First-principles data

Within PBE, IrNiGe in Amm2 is found to have an energy of formation of -0.14 eV/atom.